Calculated properties

We ran G0W0@ωB97X-D3(BJ)//ωB97X-D3(BJ) on gaseous SiOCl(OH) (name: chloro(hydroxo)oxosilicon) (remark: not checked against measurements) and found that its binding energy of occupied level 8 (counted from the highest, with levels of like energy grouped) is 20.2 eV, its binding energy of occupied level 9 (counted from the highest, with levels of like energy grouped) is 26.7 eV, its binding energy of occupied level 10 (counted from the highest, with levels of like energy grouped) is 28.9 eV and its binding energy of occupied level 11 (counted from the highest, with levels of like energy grouped) is 33.2 eV.